When LaFe2Si (space group R3m) is calculated with DFT (PBEsol), the formation energy is -0.4 eV per atom. We ran DFT (r2SCAN) on SrAuGa2Sn (space group Imm2) and found that its formation energy is -0.5 eV per atom. When antifluorite K2Po is calculated with DFT (PBEsol), the formation energy is -0.9 eV per atom. We ran DFT (r2SCAN) on InGeTe3 (space group P21/m) and found that its formation energy is -0.2 eV per atom. When In6Ga2PtO8 (space group Fm-3m) is calculated with DFT (r2SCAN), the formation energy is -1.7 eV per atom. When ZrCu6Ga6 (space group Immm) is calculated with DFT (r2SCAN), the formation energy is -0.3 eV per atom. When K2LaO6At (space group Fm-3m) is calculated with DFT (r2SCAN), the formation energy is -1.8 eV per atom. We ran MACE-MPA-0 (machine-learned potential) on BaSi2 (space group P6/mmm) and found that its formation energy is -0.3 eV per atom. As measured, BaSi2 (Pnma) has a formation enthalpy of -36.6 kcal/mol (298 K). We ran MACE-MPA-0 (machine-learned potential) on ordered Zr0.75Ti0.25N (space group I4/mmm) and found that its formation energy is -1.7 eV per atom. We ran hybrid DFT (HSE06) on InNiGe (space group F-43m) (remark: doubtful: it includes the strain energy of another functional's geometry) and found that its formation energy is -0.2 eV per atom. When Co4PdNi (space group P-6m2) is calculated with hybrid DFT (HSE06) (remark: doubtful: it includes the strain energy of another functional's geometry), the formation energy is -0.1 eV per atom. We ran r²SCAN+D3(BJ)+SOC on Ge2Si5C (space group Cm) (remark: doubtful: it includes the strain energy of another functional's geometry) and found that its formation energy is 0.3 eV per atom. When ZrSnPtS6 (space group Cm) is calculated with r²SCAN+rVV10, the formation energy is -1.0 eV per atom. We ran r²SCAN+rVV10 on Zn2OS (space group I-42d) and found that its formation energy is -1.3 eV per atom. When Rh4NiZnIn2 (space group P4/mmm) is calculated with TM (remark: doubtful: it includes the strain energy of another functional's geometry), the formation energy is -0.3 eV per atom. We ran DFT (PBEsol) on Hf3Ta3NbC7 (space group I4mm) and found that its formation energy is -0.8 eV per atom. We ran PET-OMat-S (machine-learned potential) on Ag2CdGeS4 (space group I-4) and found that its formation energy is -0.4 eV per atom. We ran PET-OMat-S (machine-learned potential) on ScTiSi (space group P4/nmm) and found that its formation energy is -0.7 eV per atom. We ran BEEF-vdW on Fe2PtCo4Ni2 (space group C2/m) (remark: doubtful: it includes the strain energy of another functional's geometry) and found that its formation energy is 0.0 eV per atom. We ran optB86b-vdW on In2Sb4Se4Te5 (space group Cm) (remark: doubtful: it includes the strain energy of another functional's geometry) and found that its formation energy is -0.2 eV per atom. When ordered Ba4Si0.5Ge0.5Br4 (space group P-1) is calculated with hybrid DFT (HSE06), the formation energy is -1.9 eV per atom. When Ti5Si3O (space group P63/mcm) is calculated with DFT (PBEsol), the formation energy is -1.3 eV per atom. When BaTaNb3O6 (space group I4/mmm) is calculated with DFT (r2SCAN), the formation energy is -2.7 eV per atom. We ran hybrid DFT (HSE06) on LaCrCl3F3 (space group Fmm2) and found that its formation energy is -2.8 eV per atom.